Simulation summary

Formula & Space group & System & Theory & Remark & Result \\
\hline
rhombohedral Zn$_{2}$IrSr & R3m, No. 160 & Mn substitutional on Ir, 1-in-8 replacement & PBEsol & - & average DOS within approximately ±0.4 eV of the Fermi level 0.515 states/eV per atom; electron spin polarization in an energy window around E$_{F}$ -10.07 %; net spin magnetic moment per cell 3.501 Bohr magnetons; largest atomic spin magnetic moment 3.472 Bohr magnetons \\
ScSbSe2Te & P1 & - & LDA & - & computed max. energy gap near E$_{F}$ 0.699 eV; computed electronic gap between occupied and empty levels 0.699 eV \\
orthorhombic Al$_{2}$IrSc & Cmcm, No. 63 & (001) facet, thickness t = 14.0 Å & r²SCAN & - & mean nearest-neighbour (NN) spacing 2.536 angstrom; vertical distance between the film's topmost and bottommost nuclei 13.11 angstrom; shortest interatomic distance d$_{min}$ 2.429 angstrom \\
TaCuGe2 & P4/nmm & neutral Ge vacancy (next to 4 Cu and 4 Ta), 32-atom cell & r²SCAN & - & mean radial shift ⟨Δr⟩ of the defect's first neighbours (negative if inward) -0.059 angstrom; largest displacement magnitude among host-lattice atoms 0.193 angstrom \\
orthorhombic GaCsH$_{4}$ & Pnma, No. 62 & - & vdW-DF-cx & - & computed lowest direct bandgap 5.082 eV \\
Zn2V3O8 & C2/m & - & PBEsol & - & average DOS within approximately ±0.4 eV of the Fermi level 0.467 states/eV per atom; electron spin polarization in an energy window around E$_{F}$ 48.16 %; largest atomic spin magnetic moment 0.734 Bohr magnetons \\
MgZnFe2Pd12 & I4/mmm & - & TM & - & net magnetic moment μ 0.54 Bohr magnetons per atom \\
rhombohedral ordered Cs$_{0.25}$Rb$_{0.75}$Au & R-3m, No. 166 & - & AM05 & - & m$_{e}$* 0.25 m0 \\
tetragonal Sn$_{4}$MnTe$_{5}$ & I4, No. 79 & neutral Te monovacancy (next to 2 Mn and 4 Sn), calculated in a cell of 30 atoms & LDA & not the ground state; doubtful: the moment doesn't fit the electron count, so bands are partly filled on this k-mesh & net spin magnetic moment per cell 13.82 Bohr magnetons; largest atomic spin magnetic moment 4.596 Bohr magnetons \\
monoclinic ordered Sn$_{0.0625}$Ge$_{0.75}$Si$_{0.1875}$ & Pm, No. 6 & neutral antisite Ge on the Si sublattice (site 3 of 3), relative to the pure elements, supercell of 32 atoms & optB88-vdW & - & energy of formation -0.12 eV \\
Co3PdNi2 & P-6m2 & - & r²SCAN & - & unit-cell parameter a 2.545 angstrom; c-axis lattice parameter 12.29 angstrom \\
AlZn$_{4}$Pt$_{2}$Si & - & thin (11-20)-oriented layer, thickness: approx. 10 Å, indexing: ordered cell, substitution: Pd for outermost Pt & HSE06 & - & WF 4.75 eV \\